DFT-r2SCAN predicts that CoRuAl2 (space group Fm-3m) has a volume of 12.4 Å³ per atom.
r2SCAN+rVV10 predicts that HfPd2Hg (space group P4/nmm, tetragonal) has a volume of 17.7 Å³ per atom.
DFT-r2SCAN predicts that La2TbAu2As4 (space group C2/m, monoclinic) has a volume of 25.0 Å³ per atom.
DFT-r2SCAN predicts that Sr3Ga2As2S2 (space group R-3m) has a volume of 25.8 Å³ per atom.
r2SCAN+rVV10 gives Rb15Ga(BF4)Br9Cl6 (space group R3m, rhombohedral) a volume of 34.2 Å³ per atom.
DFT-r2SCAN predicts that Ti3V8CrB4C8 (space group Amm2, orthorhombic) has a volume of 9.3 Å³ per atom.
DFT-r2SCAN predicts that Ag7Cu8Al16S32Br (space group Cmm2) has a volume of 19.8 Å³ per atom.
DFT-r2SCAN predicts that MnCo7As23S (space group P1, triclinic) has a volume of 17.3 Å³ per atom.